Simulation summary

When SiH2I on Si-terminated CoSi2(111) with 1.3 iPr-amd nm⁻² preadsorbed (1.49 nm² cell, iPr-amd: N,N'-diisopropylacetamidinate) is calculated with rev-vdW-DF2, the nearest surface Co distance from adsorbate Si is 2.28 angstrom, the shortest Si_ads–Si_surf distance is 2.73 angstrom, the maximum Si-H bond length within the adsorbate is 1.51 angstrom and the d(Si–I) in the adsorbate is 2.60 angstrom.